Simulation summary

orthorhombic Al5Sb3Te3 in Pmm2, #25 by DFT-r2SCAN => BTE-calculated LTC along the a axis at 300 K using r2SCAN 13.46 W/m-K, lattice thermal conductivity along the b axis at 300 K (BTE, r2SCAN) 5.46 W/m-K, lattice thermal conductivity along [001] at 300 K obtained by solving the BTE with r2SCAN force constants 7.24 W/m-K, Λ at κ_cum/κL = 0.5 (r2SCAN phonon BTE, 300 K) 57.6 nm, isotropic average of the lattice thermal conductivity tensor at 300 K without isotopic disorder (phonon Boltzmann equation, r2SCAN meta-GGA) 9.15 W/m-K, Γ_4ph/Γ_total of heat-carrying phonons at 300 K (r2SCAN, BTE) 18.0 %